DFT results

Ta2FeNiSn2 (space group I-42d)
functional: r²SCAN
single-crystal elastic constant C11: 318 GPa
single-crystal elastic constant C12: 100 GPa
single-crystal elastic constant C13: 101 GPa
single-crystal elastic constant C33: 321 GPa
single-crystal elastic constant C44: 82.1 GPa
single-crystal elastic constant C66: 80.1 GPa

Sc2Te3 (space group P21/m)
functional: r2SCAN+rVV10
single-crystal elastic constant C44: 25.9 GPa
single-crystal elastic constant C55: 23.5 GPa
single-crystal elastic constant C66: 21.1 GPa
single-crystal elastic constant C15: -1.9 GPa
single-crystal elastic constant C25: 2.5 GPa
single-crystal elastic constant C35: 8.6 GPa